{"formula": "ZrTiInN (zirconium titanium indium nitride)", "sg": "P3̄m1, trigonal", "case": "(101̄1) slab", "xc": "r2SCAN", "surface energy per unit area [J/m2]": 1.6}
{"formula": "BaAuO₂ (barium gold oxide)", "sg": "C2/m, monoclinic", "case": "(0 0 1) slab", "xc": "r2SCAN", "surface energy per unit area [J/m2]": 0.7}